DFT (PBE) gives the (11-20) facet of In<sub>2</sub>GaAlO<sub>6</sub> (No. 148) (10.5 Å thin film) an electron affinity of 5.22 eV.
DFT (PBE) gives a neutral missing W atom in WMoSeTe<sub>3</sub> (No. 156) (24-atom simulation cell) a computed gap between filled and empty levels of 0.000 eV.